DFT results

We ran DFT-PBEsol on S substituting for O in NbO in Pm-3m (1 in 12) and found that its density of states within about 0.4 eV of the Fermi level is 0.418 states/eV per atom. We ran SG4 on a Ni dopant on a Cu site in MgCu2In intermetallic in P63/mmc, No. 194 (1-in-12 replacement) and found that its density of states within about 0.4 eV of the Fermi level is 0.313 states/eV per atom. When ordered HfAs0.5P0.5 in R-3m, No. 166 is calculated with r2SCAN+SOC, the density of states within about 0.4 eV of the Fermi level is 0.389 states/eV per atom. We ran HISS on a Pd dopant on a Pt site (next to 2 Ga, 8 Pt and 2 Y) in YPt6Ga intermetallic in P4/mmm, No. 123 (1-in-24 replacement) and found that its density of states within about 0.4 eV of the Fermi level is 0.458 states/eV per atom. We ran optB88-vdW on neutral Sn on the Pd site (next to 3 Sn and 6 Y) in YPdSn intermetallic in P31m, No. 157 (calculated in a cell of 27 atoms) and found that its density of states within about 0.4 eV of the Fermi level is 0.433 states/eV per atom. We ran DFT-PBEsol on a neutral Zr vacancy defect in cesium uranium zirconium telluride (CsUZrTe5) in Pmma, No. 51 (calculated in a cell of 32 atoms) and found that its density of states within about 0.4 eV of the Fermi level is 0.961 states/eV per atom, its spin polarisation near the Fermi level is 62.25 %, its net spin moment of the cell is 5.251 μB and its largest spin moment on one atom is 1.621 μB. When a S dopant on an O site (next to 2 Ru) in barium zirconium ruthenium oxide (Ba3ZrRu2O9) in P63/mmc, No. 194 (1-in-18 replacement) is calculated with DFT-HSE06 (remark: doubtful: the cell isn't fully relaxed), the density of states within about 0.4 eV of the Fermi level is 0.103 states/eV per atom. When a Bi dopant on a Sn site (next to 2 Ge and 2 Sn) in ordered Si0.5Ge0.25Sn0.25 in Pmm2, No. 25 (1-in-8 replacement) is calculated with DFT-r2SCAN, the density of states within about 0.4 eV of the Fermi level is 0.171 states/eV per atom.